Simulation summary

compound, theory, remark, result
the Σ11 (332)[1-10] symmetric tilt grain boundary in fcc Cu, r2SCAN meta-GGA, this method missed its lab check, grain boundary energy 0.771 J/m²; excess volume per area 0.24 Å
asymmetric 57° (6 -1 -5 -9)/(-2 5 -3 -11) grain boundary in hcp Ru, RPBE, not checked against measurements, grain boundary energy 1.9 J/m²
Σ89 (850)[001] symmetric tilt grain boundary in fcc Al, RPBE, the same calculation in r2SCAN missed its lab check, grain boundary energy 0.478 J/m²